DFT results

## SnZn₂SiN₄ (#82), substitutional bismuth on the tin site, 1 of 5 replaced
LDA results
remark: doubtful: it includes the strain energy of another functional's geometry
substitution energy: 3.2 eV

## Hg₃Cd₅Se₆Te₂ (#1), substitutional bismuth on the tellurium site (next to 2 Cd and 2 Hg), 1 of 4 replaced
TM results
remark: doubtful: it includes the strain energy of another functional's geometry
substitution energy: 1.6 eV

## chalcopyrite copper indium sulfide (#122), substitutional boron on the copper site, 1 of 8 replaced
optB88-vdW results
remark: doubtful: it includes the strain energy of another functional's geometry
substitution energy: 2.1 eV

## L10 RhV, substitutional indium on the rhodium site, 1 of 16 replaced
PBEsol results
substitution energy: 0.9 eV

## PdMoHf₄ (#123), substitutional tantalum on the hafnium site (next to 9 Hf, 1 Mo and 4 Pd), 1 of 16 replaced
MACE-MPA-0 (machine-learned potential) results
substitution energy: 0.6 eV

## Ag₄YMg₆ (#187), substitutional indium on the magnesium site (13-fold site), 1 of 18 replaced
r²SCAN results
substitution energy: -0.1 eV

## calcium metagermanate perovskite (#62), substitutional palladium on the calcium site, 1 of 8 replaced
MACE-MPA-0 (machine-learned potential) results
substitution energy: 7.7 eV

## CaAl3Ge (P1), Y substituting for Ca, 1 in 5
HSE06 results
substitution energy: -0.2 eV

## TlMgKSiTe₄ (#23), substitutional phosphorus on the tellurium site, 1 of 16 replaced
vdW-DF-C09 results
remark: doubtful: it includes the strain energy of another functional's geometry
substitution energy: 1.8 eV

## 6R-tantalum diselenide, substitutional iodine on the selenium site (site 3 of 4), 1 of 16 replaced
vdW-DF2 results
remark: doubtful: it includes the strain energy of another functional's geometry
substitution energy: 0.1 eV

## GaScY₆N₈ (#166), substitutional carbon on the nitrogen site (site 2 of 4), 1 of 24 replaced
r2SCAN+rVV10 results
substitution energy: 4.3 eV

## TaSiC₂ (#8), substitutional germanium on the silicon site (site 1 of 2), 1 of 12 replaced
r2SCAN+SOC results
substitution energy: 1.5 eV

## ordered Cd₀.₅Zn₀.₅O (#3), substitutional gallium on the cadmium site (site 2 of 2), 1 of 6 replaced
WC results
remark: doubtful: it includes the strain energy of another functional's geometry
substitution energy: -1.6 eV

## Ga₂AuRhSr (#67), substitutional cobalt on the rhodium site, 1 of 6 replaced
PBEsol results
substitution energy: 1.3 eV

## Sn₂Ag₄Se₅ (#12), substitutional gallium on the tin site, 1 of 6 replaced
PBEsol results
substitution energy: 0.2 eV

## RuZr₅Sb₃ (#193), substitutional silicon on the antimony site, 1 of 12 replaced
PBEsol results
substitution energy: -0.1 eV